Simulation summary

Crystal & Symmetry & Functional & Calculated excess of the least direct gap over the band gap by DD-RSH-CAM [eV] \\
\hline
Cu2MgSnTe4 & I-42m & DD-RSH-CAM with spin-orbit coupling & 0.00 \\
Cu2CdO4 & I41/a & DD-RSH-CAM with spin-orbit coupling & 0.00 \\
CuSbS3 & P21/c & DD-RSH-CAM with spin-orbit coupling & 0.08 \\
Sr3CaHf4O12 & Pm & DD-RSH-CAM with spin-orbit coupling & 0.00 \\
Cd2TiO4 & Pbam & DD-RSH-CAM with spin-orbit coupling & 0.00 \\
Cd5SeS4 & Cmc21 & DD-RSH-CAM with spin-orbit coupling & 0.00 \\
RbZr2Sb3O12 & R-3c & DD-RSH-CAM with spin-orbit coupling & 0.00 \\
CBrF3 (bromotrifluoromethane) & Cmc21 & DD-RSH-CAM with spin-orbit coupling & 0.00 \\
SrSi7As10 & P1 & DD-RSH-CAM with spin-orbit coupling & 0.23 \\
CdSb2S4 & C2/m & DD-RSH-CAM with spin-orbit coupling & 0.22 \\
YZn3P3 & P63/mmc & DD-RSH-CAM with spin-orbit coupling & 1.21 \\
X2-yttrium orthosilicate & - & DD-RSH-CAM with spin-orbit coupling & 0.00 \\
BaMgO2 & R-3m & DD-RSH-CAM with spin-orbit coupling & 0.41 \\
cinnabar (mercury sulfide) & P3221 & DD-RSH-CAM with spin-orbit coupling & 0.07 \\
RuSbS & P21/c & DD-RSH-CAM with spin-orbit coupling & 0.19 \\